First-principles data

TiN(001)/a-SiO<sub>2</sub>/TiN(001) (+1.7 O/nm²), O atom (bonded to 2 Si at 1.61 to 1.66 Å with an angle of 134°; 2.6 Å from the defect's centre; 3.7 Å into the amorphous SiO2 from the electrode's outer plane) at an O vacancy (3.9 Å into the amorphous SiO2 from the electrode's outer plane) in a stack by PBEsol ΔSCF on r2SCAN geometries (remark: atoms' shifts narrowly missed their lab check; one small model of the interface; the oxide's binding energies are probably too high) => core-level O 1s binding energy (from the Fermi level, calibrated to one measured line) 532.52 eV
β-Si<sub>3</sub>N<sub>4</sub>(0001) termination carrying 6.0 NH<sub>2</sub> + 6.0 NH per nm², C atom (in C8H21N3Ta; bonded to 3 H and C; one of 5 alike) of the adsorbed product of the step N-Ta(NtBu)(NEt2)2* + NH3 → N-Ta(NtBu)(NH2)(NEt2)* + HNEt2 (earlier: Ta(NtBu)(NEt2)3 binds at N-H and loses NEt2 as HNEt2), θ = 0.67 nm⁻² by r2SCAN ΔSCF on r2SCAN+rVV10 geometries (remark: its lab check passed, but had no case like this; the product may have lower forms) => core-level C 1s binding energy (from the vacuum level of the adsorbate-free surface, calibrated to one measured line) 289.01 eV
gaseous Zr(vinyl)(NMe2)3⁻, doublet, anion of: tris(dimethylamido)(vinyl)zirconium by ωB97X-D3(BJ) (remark: the ion is at best metastable) => largest N-Zr-N angle 109 degrees
ordered In<sub>0.75</sub>Al<sub>0.25</sub>As (P-43m), Se atom occupying an As lattice site, chemically ordered alloy, growth conditions giving the lowest formation energy, Δμ(Se) = -1.12 eV, Δμ(As) = -0.42 eV with respect to elemental Se and As by r2SCAN+rVV10 with HSE06 band edges (remark: not checked against measurements) => formation energy with Fermi level at valence band top (charge +1) -0.52 eV, formation energy with Fermi level in mid gap 0.00 eV